Computed values

Q: What does r²SCAN give for double perovskite strontium yttrium tantalate?
A: The electron m* at 5° relative to the a–b plane normal is 0.86 mₑ, the electron mass parallel to the b-axis is 0.88 mₑ and the electron mass 5° off the a-axis is 1.0 mₑ.

Q: What does r²SCAN+rVV10 give for Rb$_2$DyYS$_4$ (rubidium dysprosium yttrium sulfide) in P2/m?
A: The electron m* at 5° relative to the a–b plane normal is 0.69 mₑ and the electron mass transverse to that direction is 0.51 mₑ.

Q: What does r²SCAN give for AgIrF$_5$ (silver iridium fluoride) in C2/c?
A: The electron effective mass along a is 7.2 mₑ and the electron mass parallel to the b-axis is 10 mₑ.

Task: estimate the r²SCAN+U result for BaSrNi2O6 in P-6m2.
Answer: electron mass m* in the basal (ab) plane 2.5 mₑ and electron effective mass along c 1.4 mₑ

Q: What does r²SCAN give for Ca$_3$MoN$_4$ (calcium molybdenum nitride) in Pnma?
A: The electron effective mass along c is 0.46 mₑ, the electron effective mass along a is 1.2 mₑ and the electron mass parallel to the b-axis is 2.7 mₑ.

Task: estimate the r²SCAN result for HgAu$_2$O$_4$ (mercury gold oxide) in I4$_1$/a.
Answer: electron mass m* in the basal (ab) plane 0.43 mₑ and electron effective mass along c 0.27 mₑ

Task: estimate the r²SCAN+rVV10 result for C$_{21}$H$_{15}$F$_2$NO in P2$_1$.
Answer: electron mass parallel to the b-axis 8.4 mₑ and electron effective mass along a 19 mₑ

Task: estimate the r²SCAN result for Ti$_2$Cu$_2$La$_2$Ra$_2$O$_{11}$ in P4/mmm.
Answer: electron mass m* in the basal (ab) plane 0.64 mₑ

Task: estimate the r²SCAN+U+rVV10 result for Co3Si2O5(OH)4 in P31m.
Answer: electron mass m* in the basal (ab) plane 0.46 mₑ and electron effective mass along c 0.52 mₑ

Q: What does r²SCAN+rVV10 give for ordered Ba$_{0.8}$Ca$_{0.2}$Cl$_2$ in R$\bar{3}$m?
A: The electron mass m* in the basal (ab) plane is 1.1 mₑ and the electron effective mass along c is 1.3 mₑ.

Task: estimate the r²SCAN+rVV10 result for NbMoS4 in Pm.
Answer: electron mass 2° off the a-axis 0.55 mₑ, electron mass parallel to the b-axis 1.1 mₑ and electron m* at 2° relative to the a–b plane normal 20 mₑ

Q: What does r²SCAN+rVV10 give for intermetallic Ba$_3$Ga$_2$Bi$_4$ in C2/c?
A: The electron mass parallel to the b-axis is 0.19 mₑ, the electron effective mass along a direction 8° from [001] is 0.32 mₑ and the electron effective mass at 8° from the normal to the bc plane is 0.87 mₑ.

Q: What does r²SCAN+rVV10 give for Cs$_2$Ac$_2$PaSe$_6$ (cesium actinium protactinium selenide) in C2/m?
A: The electron m* at 5° relative to the a–b plane normal is 13 mₑ and the electron mass transverse to that direction is 3.0 mₑ.

Q: What does r²SCAN+rVV10 give for intermetallic RbMg$_2$TlBi$_2$ in P4mm?
A: The electron mass m* in the basal (ab) plane is 1.1 mₑ and the electron effective mass along c is 0.15 mₑ.

Task: estimate the r²SCAN result for silver copper sulfide (AgCuS) in Fddd.
Answer: electron mass parallel to the b-axis 0.14 mₑ, electron effective mass along c 0.25 mₑ and electron effective mass along a 0.57 mₑ

Q: What does r²SCAN give for Sr$_3$SeO$_6$ in Cc?
A: The effective electron mass at 3° to the [101] direction is 0.61 mₑ, the electron mass parallel to the b-axis is 0.66 mₑ and the effective electron mass at 3° to the [10$\bar{1}$] direction is 0.74 mₑ.

Task: estimate the r²SCAN+rVV10 result for Na$_2$TlBiBr$_6$ (sodium thallium bismuth bromide) in R3.
Answer: electron mass m* in the basal (ab) plane 1.8 mₑ and electron effective mass along c 1.7 mₑ

Q: What does r²SCAN+rVV10 give for C$_{10}$H$_{16}$BrN$_3$ in Cc?
A: The electron effective mass along c is 2.2 mₑ.

Q: What does r²SCAN give for FeK$_2$P$_2$S$_6$ in P2$_1$/c?
A: The electron mass parallel to the b-axis is 24 mₑ, the electron mass 11° off the a-axis is 30 mₑ and the electron m* at 11° relative to the a–b plane normal is 36 mₑ.

Q: What does r²SCAN give for RbTeF5 in Pnma?
A: The electron effective mass along a is 1.1 mₑ, the electron mass parallel to the b-axis is 1.2 mₑ and the electron effective mass along c is 3.1 mₑ.

Task: estimate the r²SCAN+rVV10 result for Tl2MnSnTe4 in I-42m.
Answer: electron mass m* in the basal (ab) plane 0.29 mₑ and electron effective mass along c 0.34 mₑ

Task: estimate the r²SCAN+rVV10 result for PaHTeS in R3m.
Answer: electron mass m* in the basal (ab) plane 7.1 mₑ

Q: What does r²SCAN give for Sr$_4$Y$_3$F$_{17}$ (strontium yttrium fluoride) in P1?
A: The effective electron mass at 17° to the [111] direction is 1.0 mₑ, the effective electron mass at 14° to the [1$\bar{1}$$\bar{1}$] direction is 1.1 mₑ and the effective electron mass at 8° to the [01$\bar{1}$] direction is 1.2 mₑ.

Task: estimate the r²SCAN result for InK$_3$C$_{12}$O$_{12}$F$_{18}$ in P$\bar{3}$.
Answer: electron mass m* in the basal (ab) plane 34 mₑ

Task: estimate the r²SCAN+U result for NiFeCrO$_4$ (nickel iron chromium oxide) in P4$_1$22.
Answer: electron mass m* in the basal (ab) plane 13 mₑ and electron effective mass along c 14 mₑ

Q: What does r²SCAN+rVV10 give for CsTlTiBr$_6$ (cesium thallium titanium bromide) in P312?
A: The electron mass m* in the basal (ab) plane is 18 mₑ and the electron effective mass along c is 11 mₑ.

Task: estimate the r²SCAN result for BaCaTc2O8 in P-3m1.
Answer: electron mass m* in the basal (ab) plane 4.2 mₑ

Q: What does r²SCAN+U give for Na3Cd2FeO6 in C2/m?
A: The electron mass parallel to the b-axis is 2.7 mₑ, the electron effective mass perpendicular to the ab plane is 3.9 mₑ and the electron effective mass along a is 9.6 mₑ.

Q: What does r²SCAN+rVV10 give for magnesium indium telluride (MgIn$_2$Te$_4$) in R$\bar{3}$m?
A: The electron mass m* in the basal (ab) plane is 0.12 mₑ and the electron effective mass along c is 0.14 mₑ.

Q: What does r²SCAN+rVV10 give for HgRb$_2$Cl$_2$F$_2$ in I4/mmm?
A: The electron mass m* in the basal (ab) plane is 0.67 mₑ and the electron effective mass along c is 0.44 mₑ.

Q: What does r²SCAN give for hexagonal lanthanum oxysulfide?
A: The electron mass m* in the basal (ab) plane is 1.1 mₑ and the electron effective mass along c is 1.2 mₑ.

Q: What does r²SCAN give for Cd$_3$O$_2$S in Cc?
A: The electron effective mass along a direction 16° from [001] is 0.094 mₑ, the electron effective mass at 16° from the normal to the bc plane is 0.11 mₑ and the electron mass parallel to the b-axis is 0.11 mₑ.